DFT results

[DD-PBE0] F on O's site in amorphous InGaZnO4 of low density (5.53 g/cm³), at an O site originally bonded to Ga at 1.81 Å, Zn at 1.92 Å, In at 2.13 Å, Fermi level at the conduction band minimum, against ½F2 and ½O2 (remark: a learned potential made the glass; not checked against measurements; one site in one model): formation energy (charge +1) = 0.08 eV, formation energy (charge -1) = -0.22 eV
[r2SCAN+rVV10//rev-vdW-DF2] HCO* on Al-terminated RuAl(100) (remark: the same calculation in rev-vdW-DF2 missed its lab check): formation energy (against CH4(g), H2O(g) and H2(g)) = 1.60 eV
[rev-vdW-DF2] CCHCCHCO adsorbed on Ir(111) (remark: this method missed its lab check): formation energy (against CH4(g), H2O(g) and H2(g)) = 5.49 eV
[HSE06 (relaxed in HSE06)] nitrogen substituting for oxygen in amorphous indium zinc oxide with In:Zn = 5:1, O site originally coordinated by two Zn (1.97, 2.01 Å) and two In (2.16, 2.18 Å), Fermi level at the CBM, relative to ½N₂ and ½O₂ (remark: a learned potential made the glass; not checked against measurements, and a related check on crystals missed; one site in one model): formation energy (charge +1) = 5.04 eV, formation energy (charge 0) = 4.93 eV, formation energy (charge -1) = 4.37 eV
[HISS] fluorine interstitial defect in amorphous In-Ga-Zn oxide of metal composition In:Ga:Zn = 4:1:1, site occupied as fluoride at defect charge -1, F lying 2.01 and 2.15 Å from two Zn cations and 2.26 Å from one In, electron chemical potential at the CBM, ½F₂ reference state (remark: a learned potential made the glass; not checked against measurements; one site in one model): formation energy (charge -1) = -3.69 eV
[RPBE//rev-vdW-DF2] adsorbed SiCl₂I on the Si-terminated (011) facet of PtSi (axes chosen so that b < a < c) (remark: the same calculation in rev-vdW-DF2 missed its lab check): formation energy (against HCl(g), SiH4(g), HI(g) and H2(g)) = -2.50 eV
[RPBE//rev-vdW-DF2] CHC* on γ-TiAl(110) with Al termination (remark: the same calculation in rev-vdW-DF2 missed its lab check): formation energy (against CH4(g) and H2(g)) = 2.82 eV
[HSE06] N on O's site in amorphous In-Ga oxide (In:Ga = 1:1), at an O site originally bonded to Ga at 1.81 Å, In at 2.05 Å, In at 2.21 Å, Fermi level at the conduction band minimum, against ½N2 and ½O2 (remark: a learned potential made the glass; not checked against measurements, and a related check on crystals missed; one site in one model): formation energy (charge +1) = 5.51 eV, formation energy (charge -1) = 3.95 eV